{"formula": "rhombohedral ZnIn2PbCl6", "sg": "R3, rhombohedral", "xc": "DFT-PBEsol", "hole mass (harmonic mean over directions) [m_e]": 2.044, "shear modulus (Hill average) [GPa]": 4.51, "Young's modulus (Hill average) [GPa]": 12.75, "elastic constant C11 [GPa]": 42.21, "elastic constant C12 [GPa]": 35.12}
{"formula": "triclinic RbPbSbBr5Cl", "sg": "P1, triclinic", "xc": "DFT-PBEsol", "remark": "doubtful", "hole mass (harmonic mean over directions) [m_e]": 3.283}
{"formula": "orthorhombic InTiF5", "sg": "Imm2, orthorhombic", "xc": "r²SCAN+SOC", "hole mass (harmonic mean over directions) [m_e]": 0.919}
{"formula": "monoclinic Cs2MgPbSe2S2", "sg": "C2, monoclinic", "xc": "DFT-PBEsol", "hole mass (harmonic mean over directions) [m_e]": 0.721, "shear modulus (Hill average) [GPa]": 10.91, "Young's modulus (Hill average) [GPa]": 27.90, "highest zone-centre vibration of the computed cell [cm⁻¹]": 308.2, "energy of mixing from Cs2MgPbSe4 and Cs2MgPbS4 in the I-42m structure [meV/atom]": 4.037, "Poisson's ratio (Hill average)": 0.279}